Computed values

formula	symmetry	functional	result
orthorhombic Ba3Ag4Al4	No. 63	r²SCAN	states at the Fermi level per eV per atom of its element (Ba 5d) 0.65; states at the Fermi level per eV per atom of its element (Ag 4d) 0.032; states at the Fermi level per eV per atom of its element (Al 3p) 0.31
tetragonal Sc2NbCo5B2	No. 127	r²SCAN	states at the Fermi level per eV per atom of its element (Sc 3d) 0.20; states at the Fermi level per eV per atom of its element (Nb 4d) 0.50; states at the Fermi level per eV per atom of its element (Co 3d) 0.32; states at the Fermi level per eV per atom of its element (B 2p) 0.14
tetragonal ScRu4Ge3	No. 139	r²SCAN	states at the Fermi level per eV per atom of its element (Sc 3d) 0.14; states at the Fermi level per eV per atom of its element (Ru 4d) 0.24; states at the Fermi level per eV per atom of its element (Ge 4s) 0.044; states at the Fermi level per eV per atom of its element (Ge 4p) 0.071
orthorhombic NbCoNi2	No. 38	r²SCAN	states at the Fermi level per eV per atom of its element (Nb 4d) 0.23; states at the Fermi level per eV per atom of its element (Co 3d) 0.26; states at the Fermi level per eV per atom of its element (Ni 3d) 0.20
tetragonal Zr3TiZn4	No. 123	r²SCAN	states at the Fermi level per eV per atom of its element (Zr 4d) 0.29; states at the Fermi level per eV per atom of its element (Ti 3d) 0.34; states at the Fermi level per eV per atom of its element (Zn 3d) 0.004
Remeika phase La3Rh4Sn13	-	r²SCAN	states at the Fermi level per eV per atom of its element (La 5d) 0.33; states at the Fermi level per eV per atom of its element (La 4f) 0.076; states at the Fermi level per eV per atom of its element (Rh 4d) 0.18; states at the Fermi level per eV per atom of its element (Sn 5s) 0.039; states at the Fermi level per eV per atom of its element (Sn 5p) 0.24
tetragonal NaMgZnF6	No. 102	r²SCAN	states at the Fermi level per eV per atom of its element (Zn 3d) 1.69; states at the Fermi level per eV per atom of its element (F 2p) 0.86
hexagonal NbCoAl	No. 189	r²SCAN	states at the Fermi level per eV per atom of its element (Nb 4d) 0.21; states at the Fermi level per eV per atom of its element (Co 3d) 0.15; states at the Fermi level per eV per atom of its element (Al 3p) 0.058